DFT results

low-density a-InGaZnO₄ (ρ = 5.24 g/cm³), In atom (with a share of the trapped electrons; neighbours O at 2.12, 2.29 and 2.41 Å; nearest metal Ga at 3.07 Å; 4.04 Å from the defect) at interstitial H (charge -1; as a hydroxyl; nearest metals Ga at 2.4 Å, Zn at 2.5 Å, Ga at 3.1 Å, Ga at 3.6 Å and Zn at 3.6 Å)
functional: r²SCAN
remark: not checked against measurements; a learned potential made the glass; it may ionize in a larger cell; metals trap two of the electrons, and in HSE06 such forms are almost never as stable as charge +1; includes a lasting rearrangement of the glass; without the cell's charged background, about 0.2 eV higher per unit of positive charge; with the core hole its sign may differ
initial-state In 1s core-level shift (CLS) from the mean In binding energy in the defect-free film: 0.04 eV
initial-state In 1s core-level shift (CLS) from the same atom's binding energy in the pristine structure: 0.08 eV